Simulation summary

| formula | symmetry | method | result |
|---|---|---|---|
| rubidium tungsten molybdenum oxide RbW₂MoO₈ | P3̄m1, No. 164 | r2SCAN+U | magnitude of the Mo spin magnetic moment with spin-orbit coupling 1.69 μ_B |
| indium gallium protactinium chloride InGaPaCl₆ | P3̄1c, No. 163 | r2SCAN+rVV10 | magnitude of the Pa spin magnetic moment with spin-orbit coupling 0.86 μ_B; net spin magnetic moment including spin–orbit interaction 0.93 μB per formula unit |
| K₂RaMnV₂O₈ | P3̄m1, No. 164 | r2SCAN+U | magnitude of the Mn spin magnetic moment with spin-orbit coupling 4.23 μ_B; net spin magnetic moment including spin–orbit interaction 5.00 μB per formula unit |
| Nb3WSe8 | Cm | r2SCAN+rVV10 | magnitude of the W spin magnetic moment with spin-orbit coupling 0.16 μ_B |
| Rb3Pu2O7 | I4/mmm | r²SCAN | magnitude of the Pu spin magnetic moment with spin-orbit coupling 2.21 μ_B |
| Sr-Ni-Pt-Ga compound Sr₂NiPt₄Ga₃ | P4̄m2, No. 115 | r²SCAN | magnitude of the Ni spin magnetic moment with spin-orbit coupling 0.31 μ_B; net spin magnetic moment including spin–orbit interaction 0.27 μB per formula unit |
| Ag3PuI2Cl6 | C2/m | r2SCAN+rVV10 | magnitude of the Pu spin magnetic moment with spin-orbit coupling 3.76 μ_B |
| sodium protactinium titanium selenide Na₃Pa₂TiSe₆ | C2/m, No. 12 | r²SCAN | magnitude of the Pa spin magnetic moment with spin-orbit coupling 1.07 μ_B; magnitude of the Ti spin magnetic moment with spin-orbit coupling 1.38 μ_B |
| Co-Pt compound Co₃Pt | Pmmm, No. 47 | r²SCAN | magnitude of the Pt spin magnetic moment with spin-orbit coupling 0.36 μ_B; net spin magnetic moment including spin–orbit interaction 6.21 μB per formula unit |
| Hf2Fe9Al8 | R-3m | r²SCAN | magnitude of the Hf spin magnetic moment with spin-orbit coupling 0.18 μ_B |
| Ba4GaBi | C2/c | r²SCAN | magnitude of the Ga spin magnetic moment with spin-orbit coupling 0.14 μ_B; net spin magnetic moment including spin–orbit interaction 0.85 μB per formula unit |
| K3PaU3S8 | R-3m | r2SCAN+rVV10 | magnitude of the Pa spin magnetic moment with spin-orbit coupling 0.81 μ_B; magnitude of the U spin magnetic moment with spin-orbit coupling 2.36 μ_B; net spin magnetic moment including spin–orbit interaction 9.57 μB per formula unit |